{"compound": "Co2NiAl3", "space_group": "P3m1, trigonal", "method": "EAM (force field)", "elastic constant C44 [GPa]": 100.6, "Poisson's ratio (Hill average)": 0.307, "longitudinal speed of sound in a polycrystal [km/s]": 6.726, "transverse speed of sound in a polycrystal [km/s]": 3.547, "elastic Debye temperature [K]": 510.8}
{"compound": "Pt2Bi3Te", "space_group": "P-3, trigonal", "system": "Mo incorporated on the Bi sublattice, site fraction 1/18", "method": "PBEsol", "density of states within about 0.4 eV of the Fermi level [states/eV per atom]": 0.491}